DFT results

r2SCAN+rVV10 run on α-cristobalite SiO2(101) with 4.9 single silanols per nm², surface O atom (bonded to Si, and to V of the adsorbate; 0.1 Å above the adsorbate-free surface's top heavy atom) beside the adsorbed product of the step O-H* + VOCl3 → O-VOCl2* + HCl, coverage 0.61 per nm² (remark: the product may have lower forms) finished: O–Si bond length = 1.65 Å, distance from surface O to the bonded V atom of the adsorbate = 1.73 Å